Calculated properties

r2SCAN+SOC predicts that the (11-20) surface of La2Rh [R-3m] (10.6 Å film) has a density of states within about 0.2 eV of the Fermi energy of 0.925 states/eV per atom. HSE06 predicts that a (110)-cut slab of SrCaAg2 (~11 Å thick) has a work function of 2.6 eV. sX-LDA predicts that the In2GeS(110) surface [I-42d, #122] (4.2 Å thick layer) has a calculated VBM–CBM gap of 1.5 eV. GAM predicts that dicalcium stannate [Pbam, #55] (remark: doubtful: it includes the strain energy of another functional's geometry) has a formation energy of -2.2 eV per atom.